Calculated properties

compound  symmetry  system  theory  remark  result
ScTi₂BiO₆  R3  -  SevenNet-0 (machine-learned potential)  doubtful: it relaxed to a cell whose proportions differ from the given one's by over 8%  compression modulus 138 GPa
GeCr₂SiTe₆  R3  -  PBEsol0  -  largest on-site spin moment 3.371 Bohr magnetons
MoTe₂  -  free-standing 2D crystal  PBE0@PBE  -  CBM depth below vacuum 3.03 eV
NiAs-type MoN  P6₃/mmc  -1.5% [11̄00] uniaxial strain  DFT-PBE  -  mean ε_trans 0.365 %
PbZrO3  Amm2  -2.4% uniaxial strain along [100], other dimensions held  PET-OMAD-S+D3(BJ) (machine-learned potential)  -  strain energy 6.557 meV/atom; uniaxial normal stress (compression negative) -6.292 GPa
CuAu₂In₃  P3m1  -  DFT-r2SCAN  doubtful  density of states within about 0.2 eV of the Fermi energy 0.341 states/eV per atom
VMoC₂  P4/mmm  -  DFT (LDA)  -  V/N 9.4 A^3/atom
Ag₂YInS₄  I4̄  -  SevenNet-l3i5 (machine-learned potential)  -  E_f -0.81 eV atom⁻¹
InGaPSb  Pmm2  biaxially strained by +2.4% in the (100) plane, cell otherwise fixed  MS2  doubtful: so small a gap may close between the k-points  computed E_gap 0.04 eV
Ni₈SiGe₃  P6̄m2  at a pressure of 12 GPa  DFT-PBE  -  a 3.934 Å; cell length c 9.908 Å; calculated density 8.948 g cm⁻³; ⟨dNN⟩ 2.332 Å; shortest Ni–neighbor distance in the first coordination shell 2.271 Å; maximum first-shell bond length around nickel 2.620 Å
Si2GeN4  P21/m  -1% uniaxial strain along [010]  GFN1-xTB (tight binding)  -  V/N 11.8 A^3/atom
ZrVW  Imma  (010) plane strained biaxially by -1.2%  PET-OMAD-S (machine-learned potential)  -  V/N 16.9 A^3/atom